compound	symmetry	system	theory	density of states within about 0.4 eV of the Fermi energy [states/eV per atom]
ZrMoN2	P-6m2	B substituting for N, 1 in 18	r2SCAN+D3(BJ)	0.457